Calculated properties

Calculations on AlB4Sb3As2 [R3m] (uniaxial [11-20] strain of +2.25%, laterally clamped) with r²SCAN yield a density of states within about 0.2 eV of the Fermi level of 0.249 states/eV per atom.

Calculations on V6CSb [R-3] with GGA-PBEsol yield a density of states within about 0.2 eV of the Fermi level of 0.927 states/eV per atom.